Simulation summary

Formula & Space group & System & Theory & Result \\
\hline
orthorhombic LaYO3 & - & (1 0 0) face, outermost layer 2 O, subsurface LaO & r2SCAN & outward relaxation of surface O atoms relative to the slab center -0.40 Å \\
Tb3Si2S8I & No. 15 & (1 1 0) face, outermost layer I, subsurface Tb & r2SCAN & outward relaxation of surface I atoms relative to the slab center 0.66 Å \\
MgHg2 & No. 139 & (1 1 0) face, outermost layer MgHg2, subsurface MgHg2 & r2SCAN & outward relaxation of surface Hg atoms relative to the slab center 0.08 Å; outward relaxation of surface Mg atoms relative to the slab center -0.14 Å \\
CsTmZnTe3 & No. 63 & (0 1 0) face, outermost layer half a layer of Cs, subsurface half a layer of Cs and 2 Te & r2SCAN+rVV10 & outward relaxation of surface Cs atoms relative to the slab center -0.31 Å \\
Ti5Si & No. 155 & (01-12) face, outermost layer half a layer of TiSi, subsurface Ti & r2SCAN & outward relaxation of surface Si atoms relative to the slab center -0.30 Å; outward relaxation of surface Ti atoms relative to the slab center -0.11 Å \\
MgSc2O4 & No. 227 & (1 1 0) face, outermost layer half a layer of O, subsurface half a layer of Sc, half a layer of O and MgScO2 & r2SCAN & outward relaxation of surface O atoms relative to the slab center -0.12 Å \\
PtB & No. 164 & (10-10) face, outermost layer PtB, subsurface PtB & r2SCAN & outward relaxation of surface Pt atoms relative to the slab center -0.16 Å; outward relaxation of surface B atoms relative to the slab center -0.15 Å \\
Ag2CrO2 & No. 164 & (10-10) face, outermost layer AgO, subsurface Cr & r2SCAN & outward relaxation of surface Ag atoms relative to the slab center -0.25 Å; outward relaxation of surface O atoms relative to the slab center -0.01 Å \\
Ba6NiPd & No. 163 & (10-11) face, outermost layer half a layer of Ni, subsurface Ba & r2SCAN & outward relaxation of surface Ni atoms relative to the slab center -1.44 Å \\
Ba5Sn3 & No. 140 & (0 0 1) face, outermost layer half a layer of Sn, subsurface 2 Ba & r2SCAN & outward relaxation of surface Sn atoms relative to the slab center -0.74 Å \\
BaNbRhAs2 & No. 119 & (0 0 1) face, outermost layer half a layer of Ba, subsurface As & r2SCAN & outward relaxation of surface Ba atoms relative to the slab center -0.41 Å \\
Sc4RuCu2Ga & No. 166 & (11-20) face, outermost layer Sc4RuCu2Ga, subsurface Sc4RuCu2Ga & r2SCAN & outward relaxation of surface Cu atoms relative to the slab center -0.24 Å; outward relaxation of surface Ru atoms relative to the slab center -0.26 Å; outward relaxation of surface Ga atoms relative to the slab center 0.04 Å \\
steedeite (NaMn2H2Si3BO11) & - & (0 0 1) face, outermost layer H (out of NaH), subsurface O, B, O, HO, O, O, Na (out of NaH), Si, Si and O & r2SCAN+U & outward relaxation of surface H atoms relative to the slab center 0.12 Å \\
4H-BaRhO3 & No. 194 & (10-10) face, outermost layer half a layer of Ba2O2, subsurface 2 O & r2SCAN & outward relaxation of surface O atoms relative to the slab center -0.19 Å; outward relaxation of surface Ba atoms relative to the slab center -0.26 Å \\
SrMgPd & No. 62 & (0 0 1) face, outermost layer Sr, subsurface Pd & r2SCAN & outward relaxation of surface Sr atoms relative to the slab center 0.09 Å \\
Sr2ScGeSe5 & Cmc21 & (100) surface, ending in half a plane of Sr2ScGeSe5 over Sr2ScGeSe5 & r2SCAN+rVV10 & outward relaxation of surface Sr atoms relative to the slab center -0.42 Å; outward relaxation of surface Sc atoms relative to the slab center -0.70 Å; outward relaxation of surface Ge atoms relative to the slab center 0.27 Å \\
Ba2HfSnO6 & Fm-3m & (311) surface, ending in half a plane of Sn over BaO3 & r2SCAN & outward relaxation of surface Sn atoms relative to the slab center 0.03 Å \\
ScMnRh2 & No. 123 & (0 0 1) face, outermost layer half a layer of Rh, subsurface ScMn & r2SCAN & outward relaxation of surface Rh atoms relative to the slab center -0.29 Å \\
LiSrBO3 & No. 14 & (1 0 0) face, outermost layer O, subsurface Li & r2SCAN & outward relaxation of surface O atoms relative to the slab center -0.24 Å \\
olivine-type CaYGaO4 & - & (0 1 0) face, outermost layer half a layer of Ca, subsurface O & r2SCAN & outward relaxation of surface Ca atoms relative to the slab center -0.17 Å \\
AgCd2InSe4 & No. 121 & (1 0 1) face, outermost layer half a layer of Ag, subsurface Se & r2SCAN+rVV10 & outward relaxation of surface Ag atoms relative to the slab center -1.13 Å \\
Zr4NbC4 & I4/m & (101) surface, ending in Zr over C, Zr and C & r2SCAN & outward relaxation of surface Zr atoms relative to the slab center -0.15 Å \\
Ni2In-type MnPtGa & - & (10-10) face, outermost layer half a layer of Mn, subsurface PtGa & r2SCAN & outward relaxation of surface Mn atoms relative to the slab center -0.32 Å \\
ZrRh2Pt & P4/mmm & (100) surface, ending in half a plane of RhPt over ZrRh & r2SCAN & outward relaxation of surface Rh atoms relative to the slab center -0.26 Å; outward relaxation of surface Pt atoms relative to the slab center -0.21 Å \\
CaHfSi2O7 & No. 5 & (0 0 1) face, outermost layer half a layer of O, subsurface Si & r2SCAN & outward relaxation of surface O atoms relative to the slab center 1.07 Å \\
Nb3B3C & No. 63 & (1 1 0) face, outermost layer Nb, subsurface Nb and C & r2SCAN & outward relaxation of surface Nb atoms relative to the slab center -0.16 Å \\
HfZr2Si2 & No. 127 & (1 0 0) face, outermost layer half a layer of Hf, subsurface Si & r2SCAN & outward relaxation of surface Hf atoms relative to the slab center -0.17 Å \\
Ba2MnO3 & No. 15 & (0 1 0) face, outermost layer half a layer of Mn4O2, subsurface 2 O & r2SCAN+U & outward relaxation of surface Mn atoms relative to the slab center -0.23 Å; outward relaxation of surface O atoms relative to the slab center -0.02 Å \\
BaNiF6 & No. 166 & (11-20) face, outermost layer 2 F, subsurface BaNiF2 & r2SCAN+U & outward relaxation of surface F atoms relative to the slab center 0.01 Å \\
ordered In0.5Al0.5N & No. 122 & (1 1 0) face, outermost layer N, subsurface InAl & r2SCAN & outward relaxation of surface N atoms relative to the slab center 0.00 Å \\
Ce5AgSn3 & No. 193 & (10-10) face, outermost layer Sn, subsurface Ce & r2SCAN & outward relaxation of surface Sn atoms relative to the slab center -0.06 Å \\
RhBO3 & No. 167 & (0001) face, outermost layer half a layer of Rh, subsurface BO3 & r2SCAN & outward relaxation of surface Rh atoms relative to the slab center -0.54 Å \\